TiO2 (space group #60) was studied in r2SCAN meta-GGA, where its formation energy equals -3.31 eV/atom. Measurements on TiO2 (phase not stated) find a formation enthalpy of -939.7 kJ/mol, or -3.246 eV/atom (298.15 K).
Bi29In31O (space group #8) was studied in r2SCAN+rVV10, where its formation energy equals -0.05 eV/atom.
Al2Mg5Te8 (space group #119) was studied in derived from HSE06, and from the study of doping limits (r2SCAN+rVV10, against HSE06's band edges), where its span between the two doping limits equals 1.10 eV.
a CsCl-type PdMg(221) slab (space group #221) was studied in r2SCAN meta-GGA, where its surface energy equals 1.37 J/m2.
Within r2SCAN meta-GGA, Ga4CoTiSi (space group #123) is found to have a density of 6.66 g/cm³, an energy above competing phases of 142 meV/atom, a cohesive energy of 3.86 eV/atom and a states at Fermi level of 0.44 per eV per atom.
Within r2SCAN+rVV10, Ta9BiAg8Li2Cs20Te40 (space group #22) is found to have a density of 5.40 g/cm³, an energy above competing phases of 16 meV/atom and a cohesive energy of 3.58 eV/atom.
Within r2SCAN meta-GGA, the (111) surface of PtAlSi (space group F-43m) is found to have an adsorption energy of H by r2SCAN of -0.51 eV, an adsorption energy of CO by r2SCAN of -0.92 eV and an adsorption energy of H less that of CO by r2SCAN of 0.41 eV.
Cs4CaIn2As4 (space group Pccm) was studied in a learned potential, on slabs that it relaxed and DFT didn't, where its mean surface energy of the equilibrium shape, from slabs that a learned potential relaxed and DFT didn't equals 0.19 J/m², its share of the equilibrium shape on its main form of face, from slabs that a learned potential relaxed and DFT didn't equals 47 %, its flatness of the equilibrium shape, from slabs that a learned potential relaxed and DFT didn't equals 1.27, its elongation of the equilibrium shape, from slabs that a learned potential relaxed and DFT didn't equals 3.42 and its sphericity of the equilibrium shape, from slabs that a learned potential relaxed and DFT didn't equals 0.72.
GdBO3 (space group #15) was studied in HSE06 hybrid DFT, where its calculated least direct gap equals 7.01 eV.
Within r2SCAN meta-GGA, TiHf2Sc3C4 (space group #164) is found to have a density of 6.53 g/cm³, an energy above competing phases of 29 meV/atom, a cohesive energy of 6.79 eV/atom and a states at Fermi level of 0.34 per eV per atom.
Within r2SCAN meta-GGA, Sc4CsS6 (space group #11) is found to have a bulk modulus of 42 GPa.
Within r2SCAN+U, Ag6CuMn5F36 (space group P-1) is found to have a density of 4.57 g/cm³, an energy above competing phases of 8 meV/atom and a states at Fermi level of 0.34 per eV per atom.
Within r2SCAN meta-GGA, LiAg3Mg4Zn4Al4O16 (space group P1) is found to have a volume of 11.9 Å³/atom.
Within r2SCAN meta-GGA, ZnCdGe2As4 (space group #82) is found to have a shear modulus of 37 GPa and a Young's modulus of 93 GPa.
Within r2SCAN meta-GGA, Ni10KGe5 (space group #83) is found to have a density of 7.03 g/cm³, an energy above competing phases of 65 meV/atom, a cohesive energy of 4.37 eV/atom and a states at Fermi level of 0.53 per eV per atom.
Within r2SCAN+rVV10, BeBa3O4 (space group #167) is found to have a density of 5.82 g/cm³, an energy above competing phases of -14 meV/atom and a cohesive energy of 5.67 eV/atom.
Cs2NaYI6 (space group P21/c) was studied in r2SCAN meta-GGA, where its formation energy equals -1.70 eV/atom.
Within r2SCAN+rVV10, an Au2WTa2(001) slab (space group #139) is found to have a surface energy of 2.20 J/m2.
Within r2SCAN meta-GGA, Gd3Bi3Cd2TeO13 (space group C2/m) (remark: the magnetic order is undecided) is found to have a net magnetic moment of 0.00 μB/atom.
FeTbSi (space group #129) (compare: mixture) was studied in RPBE (remark: 4f levels left out), where its volume in RPBE equals 18.31 Å³ per atom and its formation energy in RPBE equals -0.587 eV per atom.
Within r2SCAN meta-GGA, Pb2Hf5B8 (space group #12) is found to have a density of 11.66 g/cm³, a cohesive energy of 6.63 eV/atom and a states at Fermi level of 0.259 per eV per atom.
Within r2SCAN meta-GGA, Nb5Ga23BePO48 (space group #1) is found to have a density of 5.48 g/cm³, an energy above competing phases of 57 meV/atom and a cohesive energy of 5.31 eV/atom.
Al4SbSiTe3 (space group #12) (element: Te) was studied in r2SCAN+D4, where its energy of a vacancy of Te in a face equals 3.49 eV.
Within r2SCAN meta-GGA, defect chalcopyrite Ga2HgS4 is found to have a net magnetic moment of 0.00 μB/atom.